DFT results

One CO2 molecule in amorphous SiBCN with 8 at.% H (Si28B24N54C8H10 model) (at one cell's bottleneck, centred 2.43 Å from the nearest atom of the undisturbed glass, closest contact O to H 1.92 Å, at the transition state) was studied in r²SCAN+rVV10 (remark: the glass is a bond-switching model; for the intact gas, which may also react with the glass; the gas reacts beyond the saddle), where its 7th highest harmonic frequency of the guest (host atoms fixed) equals 180 cm^-1 and its 8th highest harmonic frequency of the guest (host atoms fixed) equals 120 cm^-1.